{"formula": "LuAgPb", "sg": "F-43m", "xc": "r²SCAN", "magnetic moment [μB/atom]": 0.00}
{"formula": "YCu2", "sg": "Imma", "xc": "r²SCAN", "magnetic moment [μB/atom]": 0.00}
{"formula": "Zr₂HCl₆", "sg": "Amm2", "xc": "optB86b-vdW", "magnetic moment [μB/atom]": 0.00}
{"formula": "Ba₂OsH₆", "sg": "Fm-3m", "xc": "r²SCAN", "magnetic moment [μB/atom]": 0.00}
{"formula": "ZnAl2O4 spinel", "sg": "Fd-3m", "xc": "HSE06", "magnetic moment [μB/atom]": 0.00}
{"formula": "PdAgCd₂", "sg": "Fm-3m", "xc": "r²SCAN", "magnetic moment [μB/atom]": 0.00}
{"formula": "spinel MgGa₂O₄", "sg": "Fd-3m", "xc": "HSE06", "magnetic moment [μB/atom]": 0.00}
{"formula": "UO₃", "sg": "Immm", "xc": "r2SCAN+D4", "magnetic moment [μB/atom]": 0.00}